Computed values

* Sc3AsS2 (Immm): r²SCAN London penetration depth without defects in r2SCAN, with any correction for spin-orbit coupling 44 nm, coherence length without defects in r2SCAN, with any correction for spin-orbit coupling 1035 nm, product of λ and the phonons' mean square energy in r2SCAN, with any correction for spin-orbit coupling 242 meV², logarithmic mean energy of the phonons that couple in r2SCAN, with any correction for spin-orbit coupling 21.4 meV, thermodynamic critical field at 0 K 6 mT
* Mg5CaP4 (P-3m1): PBEsol, with the gap widened to HSE06's electronic permittivity with the gap widened to HSE06's 7.7, static permittivity with the gap widened to HSE06's 18.4